DFT results

lithium ditungstate (space group P-1, No. 2), H_i by r2SCAN with HSE06 band edges => unpaired-spin count for q = +1 0.00, unpaired-spin count for q = 0 1, unpaired-spin count for q = -1 0.00